| Formula | Space group | Method | Result |
|---|---|---|---|
| strontium manganese sulfide SrMn2S4 | Fdd2 | HSE06 | calculated minimum direct band gap 1.38 eV |
| Ga2GeO5 | Pnnm | r2SCAN | incompressibility 132 GPa |
| thallium plutonium oxide Tl4PuO5 | I4/m | r2SCAN | net magnetic moment μ 0.00 μ_B/atom |
| calcium zinc molybdenum oxide Ca2ZnMoO6 | P21/c | r2SCAN | dNN(Mo–O) 1.92 Å; dNN(Zn–O) 2.07 Å; dNN(Ca–O) 2.32 Å |
| Sc-Ru-Al compound ScRuAl | I4mm | HSE06 | calculated minimum direct band gap 0.95 eV; calculated energy gap including spin-orbit interaction 0.35 eV; calculated smallest direct gap including spin–orbit coupling (SOC) 0.90 eV |
| cobalt aluminum germanide Co6AlGe | P4/mmm | r2SCAN | main component Vzz of the EFG tensor at Al -0.17 ×10²¹ V/m²; Al quadrupolar asymmetry parameter ηQ 0.00; Al NQCC (absolute value) 0.586 MHz; highest nuclear quadrupole resonance frequency of aluminum 0.176 MHz; main component Vzz of the EFG tensor at Ge 0.70 ×10²¹ V/m²; Ge quadrupolar asymmetry parameter ηQ 0.00 |
| W2MoTe2Se4 | P3m1 | r2SCAN+rVV10 shifted to the HSE06 gap | calculated absorption onset energy minus bandgap 0.50 eV; direct absorption onset at α = 10 μm⁻¹ 1.73 eV; optical absorption coefficient for vertical transitions at a wavelength of 589 nm 23 per μm; maximum theoretical PV efficiency for a 0.5-micrometer-thick absorber (direct absorption only) 19.4 % |
| La3Co4Ga2 | C2/m | r2SCAN | resistivity–mean free path product along the worst axis 69.0 ×10⁻¹⁶ Ω m² |